[Boltzmann equation in r²SCAN] Li2Zn3F8 [#212], temperature: 300: average lattice thermal conductivity at 300 K from the Boltzmann transport equation with r2SCAN = 2.70 W/(m K), smallest eigenvalue of the κ_L tensor at 300 K (r2SCAN-BTE) = 2.70 W/(m K), anisotropy factor κ_lat(max)/κ_lat(min) at T = 300 K from the BTE with the r2SCAN meta-GGA = 1.00, mean phonon Γ/ω (r2SCAN, 300 K) = 3.9 %, off-diagonal share of κ_lat at 300 K with the r2SCAN meta-GGA = 22.09 %
[r²SCAN] Ba4SiP4 [P-43n]: lattice thermal conductivity along the most conductive direction at 600 K (BTE, r2SCAN) = 1.19 W/(m K)
[r²SCAN] Sc4GeSe2 [#63] (remark: the magnetic order is undecided): site magnetic moment (max.) = 0.09 μ_B, μ_0M = 0.04 T, absolute value of the spin polarization at E_F = 10 %, energy of the lowest non-ferromagnetic order relative to the ferromagnetic state = 1 meV per magnetic atom
[r²SCAN] Mo7Tc(112) [#123]: surface energy per unit area = 3.0 J/m2
[r²SCAN+rVV10] LuYO2(O2) [#8]: shear elastic modulus = 68 GPa, Young's modulus (Y) = 180 GPa
[r²SCAN] Na5Zr2F13(20-1) [#12] (remark: perhaps lowered by a distortion): surface energy per unit area = 0.6 J/m2
[r²SCAN] Sr6CuAg [P-31c]: total magnetic moment per atom = 0.0 μB/atom
[r²SCAN, of the electrons alone, at long wavelengths] Mg3Ta2O8 [#88]: Δn = 0.014, n = 1.947
[r²SCAN] SrZnF4(111) [#15]: surface energy per unit area = 0.3 J/m2
[r²SCAN+D4] TaSe5 [#63]: total magnetic moment per atom = 0.0 μB/atom
[HSE] Cu2ZnSiSe3S [#8]: calculated E_g^dir = 1.82 eV, calculated band gap with SOC = 1.79 eV
[HSE] inverse spinel magnesium orthostannate [#74]: maximum directional lattice thermal conductivity κ_lat at T = 300 K (BTE with HSE06 force constants) = 28.16 W/(m K)